Computed values

formula, symmetry, method, result
Ba3ZnMoO7, No. 63, "an independent-particle absorption spectrum (r2SCAN, shifted to HSE06's gap)", refractive-index anisotropy at 589 nm 0.001; refractive index n (λ = 589 nm) 2.25; calculated absorption onset relative to the band gap 0.25 eV
CsCaF3, No. 194, "a learned potential, harmonic, on a structure that the potential relaxed and DFT didn't", "minimum optical mode frequency at Γ from a machine-learning force field (MLFF, imaginary modes negative) -38 cm^-1; MLIP highest zone-center phonon frequency without the non-analytical correction 464 cm^-1; minimum phonon frequency over cell-doubling q-points with a machine-learned interatomic potential (negative values denote imaginary frequencies) -40 cm^-1; wavenumber of the largest imaginary mode from a machine-learned force field (written as negative, 0 if absent) -40 cm^-1; maximum phonon frequency (machine-learning potential) 464 cm^-1"